First-principles data

Q: What does PBEsol+DMFT give for ε-CoSi?
A: The largest long-lived d-shell local moment in the paramagnetic state is 0.071 Bohr magnetons and the largest instantaneous d-shell moment m_inst is 1.314 Bohr magnetons.

Q: What does PBEsol+DMFT give for Hf substituting for Zr in CaZrMn4Si4 (space group P4/mmm) (1 in 4)?
A: The largest long-lived d-shell local moment in the paramagnetic state is 2.115 Bohr magnetons and the largest instantaneous d-shell moment m_inst is 2.697 Bohr magnetons.

Q: What does PBEsol+DMFT give for MnAgBr₃ (space group C2/m)?
A: The largest long-lived d-shell local moment in the paramagnetic state is 4.879 Bohr magnetons and the largest instantaneous d-shell moment m_inst is 4.891 Bohr magnetons.

Q: What does PBEsol+DMFT give for ordered Fe₃Si₀.₂₅Ge₀.₇₅ (space group Pm-3m)?
A: The largest long-lived d-shell local moment in the paramagnetic state is 2.405 Bohr magnetons and the largest instantaneous d-shell moment m_inst is 2.643 Bohr magnetons.